{"compound": "Al2CaSi2As2", "space_group": "R-3m", "method": "r²SCAN", "rigidity modulus [GPa]": 51, "Young's modulus [GPa]": 124}
{"compound": "Cu3Ga2RhO6", "space_group": "P63/mcm", "method": "r²SCAN+U", "rigidity modulus [GPa]": 58, "Young's modulus [GPa]": 155}
{"compound": "Cu2ZnGe5P8", "space_group": "P-4", "method": "r²SCAN+rVV10", "rigidity modulus [GPa]": 58, "Young's modulus [GPa]": 144}
{"compound": "SnIn5O8", "space_group": "F-43m", "method": "r²SCAN+rVV10", "rigidity modulus [GPa]": 25, "Young's modulus [GPa]": 70}
{"compound": "NbSiO4", "space_group": "I41/amd", "method": "r²SCAN", "rigidity modulus [GPa]": 87, "Young's modulus [GPa]": 230}
{"compound": "ZnBaClF3", "space_group": "Cmc21", "method": "r²SCAN", "rigidity modulus [GPa]": 22, "Young's modulus [GPa]": 59}
{"compound": "Tc2Sc", "space_group": "I4/mmm", "method": "r²SCAN", "rigidity modulus [GPa]": 107, "Young's modulus [GPa]": 269}
{"compound": "delafossite-type NbCuN2", "method": "r²SCAN", "rigidity modulus [GPa]": 62, "Young's modulus [GPa]": 171}
{"compound": "O3-TiNaO2", "space_group": "R-3m", "method": "r²SCAN", "rigidity modulus [GPa]": 85, "Young's modulus [GPa]": 210}
{"compound": "GaKTe2", "space_group": "I4/mcm", "method": "r²SCAN+rVV10", "rigidity modulus [GPa]": 15, "Young's modulus [GPa]": 38}
{"compound": "SnGa2Tc", "space_group": "Cmce", "method": "r²SCAN+rVV10", "rigidity modulus [GPa]": 29, "Young's modulus [GPa]": 78}
{"compound": "ReW3C4", "space_group": "P-6m2", "method": "r²SCAN", "rigidity modulus [GPa]": 309, "Young's modulus [GPa]": 742}